Computed values

compound & symmetry & case & method & remark & result \\
\hline
amorphous oxide of Ga and Zn in the atomic ratio 1:1 & - & Ga atom (with a share of the trapped electrons; neighbours O at 1.89, 2.01 and 2.05 Å; nearest metal Zn at 2.41 Å; 2.92 Å from the defect) at interstitial H (charge -1; as a hydroxyl; nearest metals Ga at 2.4 Å, Zn at 2.4 Å, Ga at 2.7 Å, Ga at 2.8 Å and Ga at 2.8 Å) & LAK ΔSCF on r2SCAN geometries & not checked against measurements; a learned potential made the glass; metals trap two of the electrons, and in HSE06 such forms are almost never as stable as charge +1; includes a lasting rearrangement of the glass; without the cell's charged background, about 0.2 eV higher per unit of positive charge & core-level Ga 2p binding-energy shift (relative to its element's mean in the defect-free film) -0.72 eV \\
the gas-phase reaction CH2CCHC(CH2)OH → CH2CCHCCH + H2O & - & - & transition-state theory on ωB97M(2)//PBE0-D3(BJ) with Lindemann falloff & the same calculation in ωB97M-V missed its lab check on main-group rates & log10 of the rate constant in s⁻¹ (300 °C, in 100 Pa of N2) -14.0 \\
SiO* → O* + Si* on Co/Si-terminated CoSi(100) & - & - & harmonic transition-state theory on RPBE//rev-vdW-DF2 & - & log10 of the forward rate constant in s⁻¹ (200 °C) 7.7; log10 of the forward rate constant in s⁻¹ (300 °C) 8.6; log10 of the forward rate constant in s⁻¹ (400 °C) 9.3; log10 of the backward rate constant in s⁻¹ (300 °C, per site at unit coverages) 13.0; log10 of the reaction probability per collision from the gas (300 °C) 0.0 \\
regular network Ga-O bond near the interface of a-InGaZn$_4$O$_7$ with an a-HfO$_2$ overlayer & - & 2.1 Å into the amorphous InGaZn4O7 from interface 1, total charge 0, reaction: Ga-O + H2 → Ga-H + H-O & r2SCAN+rVV10 & one path at one site in one model; not checked against measurements & forward barrier 0.25 eV \\
pristine W(110) & - & reaction Ru(tmm)(CO)3 → C7H5O3Ru* + H* (by C-H scission; Ru(tmm)(CO)3 = tricarbonyl(trimethylenemethane)ruthenium) at a full inhibitor layer of pyridine (bound by pyridine → C5H4N* + ½ H2; 4.7 per nm²), less one molecule per cell,, simulation cell cross-section 1.48 nm² & r2SCAN+rVV10 & not checked against measurements; the inhibitors move aside, over an unknown barrier; the top may be a constrained point on the way into the layer & transition-state energy (relative to the separated reactants) 0.13 eV; shift of the transition-state energy by the inhibitor (inhibited less uninhibited surface, each at its best site) 5.91 eV \\
single Rh adatom on β-Si3N4(10-10) with 4.5 NH2 and 4.5 NH per nm² & - & adsorption only, no surface reaction & rev-vdW-DF2 & the same calculation in r2SCAN+rVV10 missed its lab check; an atom lies within the surface & binding energy against the free atom (positive if bound) 2.34 eV \\
gas-phase reaction SbMe2(NHtBu) → SbMe2 + NHtBu & - & - & CCSD(T)//PBE0-D3(BJ) & not checked against measurements & bond dissociation enthalpy at 298 K 253.7 kJ/mol \\
Cu3SbS4 & Pmn21 & r2SCAN structure, axes c < b < a & LAK + Boltzmann transport with a constant mean free path & not checked against measurements; its Fermi surface is small, so slight doping could change this greatly; it has a gap, or nearly one, in some functional, so may be no metal & transverse orbital magnetoresistance Δρ/ρ (averaged over three axes, with field times mean free path at 100 T nm) 6.6 %; transverse orbital magnetoresistance Δρ/ρ (averaged over three axes, with field times mean free path at 1000 T nm) 330 %; longitudinal orbital magnetoresistance Δρ/ρ (averaged over three axes, with field times mean free path at 100 T nm) 0.25 %; longitudinal orbital magnetoresistance Δρ/ρ (averaged over three axes, with field times mean free path at 1000 T nm) 0.87 % \\
Zn segregated to the Σ11 (113)[1$\bar{1}$0] symmetric tilt GB in face-centred cubic Ir & - & solute in place of Ir, solute density per area 1.17 nm⁻² & r2SCAN + Landauer transport & this method missed its lab check on pure metals' clean boundaries; may not be converged & specific resistance added to the clean boundary's 0.073 fΩ m²; specific resistance 0.357 fΩ m²; mean electron reflection probability 42.1 %; Landauer conductance per area 1.179 ×10¹⁵ S/m² \\
O vacancy with added F near the interface of amorphous HfO2 on monolayer MoS2 & - & depth in a-HfO$_2$ = 1.1 Å, relative to interface 1 & r2SCAN+rVV10 & one site in one model; shallow levels aren't counted & stable charge across the gap of monolayer MoS2 1 e \\
gas-phase dissociative ionization e⁻ + Rh(C5Me5)(CO) → Rh(C5Me5)⁺ + CO + 2 e⁻ & - & - & B2GP-PLYP-D3(BJ)//ωB97X-D3(BJ) & not checked against measurements; a ground state's spin is unsure & thermochemical threshold energy at 0 K 7.96 eV \\
interstitial O in amorphous In2O3 & - & charge -2, as an oxide ion, with O bonded to In at 2.06 Å, In at 2.20 Å, In at 2.27 Å, In at 2.45 Å & r2SCAN meta-GGA & a learned potential made the glass & highest harmonic wavenumber of the defect's atoms, with the host held 557 cm-1; Bader charge of that O -1.31 e \\
gas-phase dissociative electron attachment e⁻ + ZnHMe → ZnH + CH3⁻ & - & - & B2GP-PLYP-D3(BJ)//ωB97X-D3(BJ) & not checked against measurements & thermochemical threshold energy at 0 K 3.12 eV \\
gas-phase ion-pair formation e⁻ + MoO2Cl2(NHMe2) → MoO2Cl(NHMe2)⁺ + Cl⁻ + e⁻ & - & - & PBE0-D3(BJ)//ωB97X-D3(BJ) & not checked against measurements & thermochemical threshold energy at 0 K 6.97 eV \\
third intermediate in the aqueous cleavage of the Ge-O bond of GeCl3-OGeH3 (a cluster model of GeO2) by HF with H3O⁺ & - & 3 further explicit waters, etchant at 1 mol/L, its parts already together, associative path; at this point: adduct & B3LYP-D4/C-PCM & - & Ge-O distance (bond to the leaving group) 1.960 Å; Ge-F distance (new bond) 1.857 Å; angle between the new bond and the bond to the leaving group 86 degrees \\
WSi2 & I4/mmm & Ti migration by the interstitial mechanism & r2SCAN meta-GGA & - & magnetic moment of Ti (in the lowest state) 0.0 μB; relaxation volume (in the lowest state) 24.7 Å³; shortest Ti-Si distance (in the lowest state) 2.32 Å; shortest Ti-W distance (in the lowest state) 2.46 Å \\
gas-phase reaction Ir(EtCp)(cod) + H2O → Ir(OH)(cod) + EtCpH & - & cod: 1,5-cyclooctadiene & transition-state theory on ωB97M-V//PBE0-D3(BJ) & not checked against measurements; the saddle lies below the separated products; the barrier from the reactants' complex may be much higher & log10 of the rate per molecule in s⁻¹ under 100 Pa of the co-reactant (200 °C) -14.6; log10 of the rate per molecule in s⁻¹ under 100 Pa of the co-reactant (300 °C) -10.3; log10 of the rate per molecule in s⁻¹ under 100 Pa of the co-reactant (400 °C) -8.3 \\
thermal ALD of TiAl on Al-terminated γ-TiAl(110) from TiCpCl3, then AlI3, then H2 & - & doses: 10 Pa for 2 s then 100 Pa for 10 s then 100 Pa for 10 s, with 5 s purges & a mean-field microkinetic model on optB88-vdW//rev-vdW-DF2 (worse than guessing on published processes) & this model missed its lab check; the model has no sink for the precursor's carbon, so any that stays limits growth; saturation is unsure, as dense layers rebuild the surface; no growth of TiAl, with solid TiC favoured; that may be false, as this functional puts deposition too far uphill; not yet steady & net Al growth per cycle (100 °C) 0.010 atoms/nm²; net Ti growth per cycle (100 °C) -0.0083 atoms/nm²; net Al growth per cycle (200 °C) -0.013 atoms/nm²; net Ti growth per cycle (200 °C) -0.013 atoms/nm² \\
V_O with added N near the a-HfO$_2$/a-In$_3$GaZn$_2$O$_8$ interface & - & depth in a-In$_3$GaZn$_2$O$_8$ = 0.5 Å, relative to interface 2 & HSE06 hybrid DFT & one site in one model; a metastable level; the glass itself may hold the carrier; includes a wider rearrangement of the stack; this method missed its lab check & transition level above valence band of amorphous In3GaZn2O8 (0/-1) 2.05 eV \\
aqueous cleavage of the Ga-O bond of [Ga(OH)3-OSi(OH)3]⁻ (a cluster model of a silicate of Ga) by water & - & extra explicit H2O: 3, medium: pure water, reaction: hydrolysis & r2SCAN-D4/SMD//B3LYP-D4 & this method missed its lab check; the change with temperature is unreliable; the metal has fewer neighbors than in many solids, so may react far more easily than its film; the metal may hold too few waters; ωB97M-V's barriers on metals are below measured ones; forms with a further bridge, which can be much lower, were left out & log10 of the Eyring rate per bond in s⁻¹ (80 °C, in pure water) 2.7; log10 of the Eyring rate per bond in s⁻¹ (160 °C, in pure water) 3.0 \\
gaseous In(NHMe)3⁻ & - & doublet, anion of: tris(methylamido)indium & ωB97X-D3(BJ) & - & Hirshfeld charge on the In atom 0.23 e; Hirshfeld charge on each methylamido ligand -0.41 e; Hirshfeld spin population on the In atom 0.65; Hirshfeld spin population on each methylamido ligand 0.12 \\
[Si(C$_3$H$_2$O$_4$)(OH)$_3$]- (solvent: water) & - & trigonal bipyramidal, singlet, ligand bound by 2 carboxyl O; ligand, in any protonation state: malonate & ωB97M-V/SMD//B3LYP-D4 with no outer waters & - & lowest Wiberg bond order from Si to the ligand's carboxyl O 0.43; highest Wiberg bond order from Si to the ligand's carboxyl O 0.55; lowest Wiberg bond order from Si to hydroxide 0.62; highest Wiberg bond order from Si to hydroxide 0.72 \\
hydrogenated a-C containing 36 atom % H (C$_{96}$H$_{54}$ supercell) & - & one CH4 molecule, one simulation cell's bottleneck, ring of 28 C atoms, centered 1.35 Å from the closest atom of the pristine glass, closest contact H···H = 1.75 Å & r2SCAN on r2SCAN+rVV10 geometries & not checked against measurements; the glass is a bond-switching model & barrier to permeation (highest point of the easiest path through the glass, relative to the free gas) 2.74 eV; barrier to diffusion (highest point of the easiest path through the glass, relative to the lowest site) 2.05 eV \\
the gas-phase dissociative ionization e⁻ + OsO2F → OsO2⁺ + F + 2 e⁻ & - & - & r2SCAN-D4//ωB97X-D3(BJ) & not checked against measurements & thermochemical threshold energy at 0 K 15.01 eV \\
single Li atom on freestanding 1H-NbS$_2$ monolayer with one S vacancy in the top S layer & - & transition-state structure for through-plane migration across the sheet & rev-vdW-DF2 & - & height above the sheet's mid-plane 0.25 Å; Bader charge of Li 0.86 e; Hirshfeld moment of Li 0.00 μB; net spin moment 0 μB; shortest Li-S distance 2.25 Å; shortest Li-Nb distance 2.82 Å \\
a free-standing (001) film of 6 cation layers cut from brookite (Pbca) TiO2 & - & indexed on a 9.2 × 5.4 × 5.1 Å cell, with 2 × (O replaced by NH) on each face per 50 Å² cell & r2SCAN+rVV10 & not checked against measurements & surface stress along the cell's 5.44 Å edge (positive if tensile) 1.83 N/m; surface stress perpendicular to the cell's 5.44 Å edge (positive if tensile) -0.49 N/m; magnitude of the shear surface stress along the cell's 5.44 Å edge 0.37 N/m \\
oxidation of SiH$_2$(SiH$_3$)-SiH$_3$ (a cluster analogue of silicon) at its Si-Si linkage by H$_2$O$_2$ plus HF in aqueous media & - & microsolvated by 3 additional waters, 1 M etchant with its components preassociated, oxidation in a single step & r2SCAN-D4/SMD//B3LYP-D4 & this method missed its lab check & Gibbs energy barrier at 25 °C (largest rise from the reactants or any minimum reached first) 80.7 kJ/mol; log10 of the Eyring rate per bond in s⁻¹ (25 °C, 1 mol/L of preassociated etchant) -1.3 \\
a free-standing (011) film of 8 cation layers cut from polar orthorhombic (Pca21) ZrO2 & - & polar axis c, with 2 × (OH⁻ added on the positive face and H⁺ added on the negative face) per 38 Å² cell & r2SCAN+rVV10 & the same calculation in HSE06 missed its lab check; sensitive to the arrangement of H; the k-mesh can miss a band edge & ionisation energy (from the bulk band edge, polarization's positive face) 5.86 eV; ionisation energy (from the bulk band edge, polarization's negative face) 5.30 eV \\
Zn$_2$SiO$_4$ in non-crystalline form & - & reaction Si-O + H2O → Si-OH + H-O of one molecule with one Si-O bond, one typical bond, r(Si–O) = 1.65 Å, CN(attacked Si) = 4 O, CN(leaving O) = 1 Si + 2 Zn, θ at O = 117°, 134° relative to the bond & r2SCAN+rVV10 & this method missed its lab check on reaction energies; a learned potential made the glass; other bonds change too; the search is unsure in glasses with a metal & reaction energy (from the free gas and the empty glass, negative if favourable) 0.31 eV \\
Y$_3$Al$_5$O$_{12}$ garnet & - & Ge replacing Y & r2SCAN with HSE06 band edges & this method missed its lab check on levels & zero phonon line (hole capture at charge -1) 3.20 eV; relaxation energy (hole capture at charge -1) 1.33 eV; mean phonon energy (hole capture at charge -1) 46 meV; lower bound on the Huang Rhys factor (hole capture at charge -1) 29.0; classical barrier to nonradiative capture (hole capture at charge -1) 0.65 eV; emission width at 300 K (hole capture at charge -1) 0.69 eV \\
m-phase ZrO$_2$ (P21/c) with a titanium content of 6.25% of all cations & - & +2% biaxial strain relative to the polar phase's (111) plane, lowest-energy orientation for this phase, one Zr$_{30}$Ti$_2$O$_{64}$ SQS cell & r2SCAN+rVV10 & - & density 5.953 g/cm³; effective polar phonon frequency 331 cm-1 \\
Ge(SiH$_3$)(OH)$_2$-SiH$_3$ + H$_2$O$_2$ reaction in water (Ge–Si bond oxidation, cluster model of SiGe) & - & 1 further explicit water, etchant at 1 mol/L, multistep oxidation & r2SCAN-D4/SMD//B3LYP-D4 & this method missed its lab check & Gibbs energy of the reactant complex relative to the separated reactants (25 °C) 15.9 kJ/mol; Gibbs energy of the first transition state relative to the separated reactants (Si-O forms and 2 H transfers, 25 °C) 72.6 kJ/mol; Gibbs energy of the first intermediate relative to the separated reactants (with the bond whole, 25 °C) 79.7 kJ/mol; Gibbs energy of the second transition state relative to the separated reactants (Ge-Si breaks, 25 °C) 89.8 kJ/mol; Gibbs energy of the second intermediate relative to the separated reactants (with the bond broken and nothing in its place, 25 °C) 39.7 kJ/mol; Gibbs energy of the third transition state relative to the separated reactants (Ge-O forms, O-O breaks and 2 H transfers, 25 °C) 54.6 kJ/mol \\